DFT results

Calculations on B2 Ge1 La3 Rh9 in P-3m1 with optB88-vdW yield an average DOS within approximately ±0.4 eV of the Fermi level of 0.580 states/eV per atom.
Calculations on Ru2 V3 in P4/mmm with r2SCAN yield an a-axis lattice constant of 2.975 Å, a length of lattice vector c of 14.98 Å, a theoretical density of 8.897 g cm⁻³, a mean NN distance of 2.563 Å and a minimum nearest-neighbour distance of 2.546 Å.
Calculations on the Au1 Ni3 Zn2(1 1 0) surface in P4/mmm (4.0-Å-thick slab) with vdW-DF-cx yield an average DOS within approximately ±0.2 eV of the Fermi level of 0.681 states/eV per atom.
With r2SCAN, we obtain for a neutral cobalt vacancy in C1 Co1 N2 in P6_3/mmc (pure-element reservoirs, 32-atom supercell) a defect formation enthalpy ΔHf of -0.76 eV.
With HSE03, we obtain for the Cu2 Ga4 Ni1 Sr1(10-10) surface in R-3m (5.9-Å-thick slab) (remark: doubtful: it includes the strain energy of another functional's geometry) a surface energy γ of 1.06 J/m^2.
With PBEsol, we obtain for Cs2 S1 Te2 Zn2 in C2/m a directionally averaged hole effective mass (harmonic mean) of 0.500 m_e, a shear modulus (VRH average) of 12.05 GPa, a Hill Young's modulus EH of 30.30 GPa, a Poisson's ratio (Voigt–Reuss–Hill average) of 0.258 and a longitudinal acoustic velocity (polycrystalline average) of 2.733 km s⁻¹.
Calculations on the Ge4 S1 Se4 Sn1(11-20) surface in R3m (7.9-Å-thick slab) with PBEsol yield a computed direct band gap of 0.867 eV.
With AM05, we obtain for a substitutional copper impurity at the rhodium site in Al7 Rh2 Ru5 in P2/m (1 of 4 replaced) an average DOS within approximately ±0.4 eV of the Fermi level of 0.573 states/eV per atom.
Calculations on the Al2 La4 Zn1(10-11) surface in R-3m (8.9-Å-thick slab) with HISS yield a computed E_gap of 0.00 eV.
With HSE06, we obtain for a substitutional aluminum impurity at the silicon site (next to 3 Co, 5 Hf and 1 Si) in Co1 Hf3 Si3 in C2/m (1 of 18 replaced) an average DOS within approximately ±0.4 eV of the Fermi level of 0.349 states/eV per atom.
Calculations on a neutral indium vacancy (site 3 of 4) in In7 N1 P6 in Imm2 (28-site supercell) with PBEsol+D3(BJ) (remark: doubtful: the moment doesn't fit the electron count, so bands are partly filled on this k-mesh) yield a computed ε(lowest unoccupied) − ε(highest occupied) of 0.000 eV.
Calculations on a (100) film of SrPdZnSn2 (about 9 Å thick (on the ordered crystal's own axes), with Pt for the outermost Pd) with PBEsol yield a mean NN distance of 2.792 Å, a thickness excluding van der Waals radii of 7.239 Å and a separation between a replacement atom and the closest atom in the rest of the thin film of 2.616 Å.